compound, case, theory, Bader charge on Br for defect charge state q = +1 [e], Bader charge on Br for defect charge state q = -1 [e]
orthorhombic PbZrO3, "Br replacing O (BrO), on the 4f site with 2 Zr neighbours at a mean 2.05 Å", r²SCAN, -0.67, -0.67